Computed values

| Crystal | System | Functional | Remark | Result |
|---|---|---|---|---|
| amorphous indium-zinc oxide (5:1 In:Zn) | Zn atom (bonded to 4 O at 1.92 to 2.07 Å), defect-free, melt-quenched sample 6 | r²SCAN with semicore states | such values missed their lab check; a learned potential made the glass | QCC C_Q for Zn-67 -23.5 MHz |
| a-InGaZnO4 model prepared by cooling at 3 K/ps | Zn atom (bonded to 5 O; 3.85 Å from the defect) at an O vacancy (charge +2; the missing O was bonded to 1 Ga and 2 Zn; nearest metals Zn at 2.1 Å, Ga at 2.1 Å, Zn at 2.9 Å, In at 2.9 Å and Ga at 3.1 Å) | HSE06 on r²SCAN geometries | such values missed their lab check; a learned potential made the glass; includes a lasting rearrangement of the glass | QCC C_Q for Zn-67 16.5 MHz |
| amorphous indium-zinc oxide (1:1 In:Zn) | Zn atom (bonded to 4 O; 2.60 Å from the defect) at interstitial H (charge -1; as a hydroxyl; nearest metals Zn at 2.6 Å, Zn at 2.6 Å, In at 2.7 Å, In at 2.7 Å and Zn at 3.0 Å) | r2SCAN meta-GGA | such values missed their lab check; a learned potential made the glass; it may ionize in a larger cell; metals trap two of the electrons, and in HSE06 such forms are almost never as stable as charge +1; includes a lasting rearrangement of the glass | QCC C_Q for Zn-67 19.5 MHz; asymmetry parameter η of the electric field gradient tensor 0.80 |
| amorphous In-Ga-Zn-O (In:Ga:Zn = 2:1:3) | Zn atom (bonded to 4 O at 1.93 to 2.03 Å), defect-free, melt-quenched sample 5 | r²SCAN with semicore states | such values missed their lab check; a learned potential made the glass | QCC C_Q for Zn-67 16.0 MHz |
| amorphous In-Ga-Zn-O (In:Ga:Zn = 3:1:2) | Zn atom (neighbours O at 1.88, 1.92 and 1.94 Å; H at 1.85 Å; nearest metal Ga at 2.88 Å; 1.85 Å from the defect) at an O vacancy holding one H (charge +1; as H on metal; the missing O was bonded to 1 In and 2 Zn; nearest metals Zn at 1.9 Å, Zn at 2.0 Å, In at 2.1 Å, In at 3.3 Å and Ga at 3.4 Å) | HSE06 on r²SCAN geometries | such values missed their lab check; a learned potential made the glass; the sign means little, as η is near 1 | QCC C_Q for Zn-67 24.2 MHz; asymmetry parameter η of the electric field gradient tensor 0.93 |
| amorphous indium-zinc oxide (1:5 In:Zn) | Zn atom (bonded to 4 O; 3.38 Å from the defect) at interstitial H (charge -1; as a hydroxyl; nearest metals Zn at 2.0 Å, Zn at 2.3 Å, Zn at 2.5 Å, Zn at 2.5 Å and Zn at 2.8 Å) | LAK on r²SCAN geometries | such values missed their lab check; a learned potential made the glass; it may ionize in a larger cell; metals trap two of the electrons, and in HSE06 such forms are almost never as stable as charge +1 | QCC C_Q for Zn-67 24.7 MHz |
| amorphous gallium-zinc oxide (2:1 Ga:Zn) | Zn atom (bonded to 4 O; 3.97 Å from the defect) at an O vacancy holding one H (charge +1; as H on metal; the missing O was bonded to 2 Ga and 1 Zn; nearest metals Ga at 1.7 Å, Zn at 2.0 Å, Ga at 2.5 Å, Zn at 2.9 Å and Ga at 3.1 Å) | HSE06 on r²SCAN geometries | such values missed their lab check; a learned potential made the glass; includes a lasting rearrangement of the glass; the sign means little, as η is near 1 | QCC C_Q for Zn-67 -21.2 MHz |
| amorphous In-Zn oxide (In:Zn = 1:2) | Zn atom (bonded to 5 O; to 4 O without the defect; 2.70 Å from the defect) at an O vacancy (charge +2; the missing O was bonded to 2 In and 2 Zn; nearest metals Zn at 2.2 Å, Zn at 2.7 Å, In at 2.8 Å, In at 3.0 Å and Zn at 3.1 Å) | r2SCAN meta-GGA | such values missed their lab check; a learned potential made the glass; the sign means little, as η is near 1 | QCC C_Q for Zn-67 -22.0 MHz; asymmetry parameter η of the electric field gradient tensor 0.94 |